Compound & Space group & Method & Resistivity from phonons at 300 K (in the basal plane) [μΩ cm] & Resistivity from phonons at 300 K (along c) [μΩ cm] & Electron-phonon coupling constant λ & Electrons' mean free path at 300 K [nm] \\
\hline
tetragonal CuPdV₂ & P4/mmm, #123 & r2SCAN & 25.89 & 33.43 & 0.582 & 3.502 \\